Calculated properties

When Al8CdCaO14 in C2, No. 5 is calculated with r²SCAN, the average electron effective mass is 0.46 m_e. When Cu2GaScO4 in P-3m1, No. 164 (1 + 1 superlattice) is calculated with r²SCAN, the max. Γ phonon freq. (computed cell) is 755.9 1/cm. We ran GGA-PBEsol on ZnMg2S3 in P-3m1, No. 164 and found that its min. optical phonon freq. at Γ (imag. as negative) is 99.21 1/cm, its κ_l,avg (300 K) is 2.334 W/m-K, its lattice contribution to the thermal conductivity normal to the c axis at room temperature is 2.449 W/m-K, its lattice thermal conductivity κ_L along c at room temperature is 2.106 W/m-K and its κ_l,avg (300 K, no isotope scattering) is 2.349 W/m-K. We ran HSE06 on NaK3N4Br2 in Cm, No. 8 (on the lattice of K3NaN4Cl2) and found that its near-Fermi-level density of states (DOS, window half-width ≈ 0.2 eV) is 0.295 states/eV per atom. When Ga2PdRh3 in P2/m, No. 10 is calculated with HISS, the calculated E_gap is 0.0 eV. Experiment gives PbV3 (Pm-3n) a band gap of 0 eV (A15, a metal, no gap). We ran HISS on A15 PbV3 and found that its calculated E_gap is 0.0 eV. We ran PBEsol+D3(BJ)-ATM on CdCaNH in P6_3mc, No. 186 and found that its elastic stiffness c13 is 43.52 GPa, its elastic stiffness c33 is 89.29 GPa, its elastic stiffness c44 is 37.91 GPa, its Poisson's ratio (Voigt–Reuss–Hill average) is 0.245, its polycrystalline longitudinal sound velocity is 5.139 km s⁻¹ and its v_t (polycrystal) is 2.985 km s⁻¹. We ran r2SCAN+D4 on HgCd3S3Se in Pm, No. 6 and found that its m_h* (harmonic average over directions) is 0.270 m_e.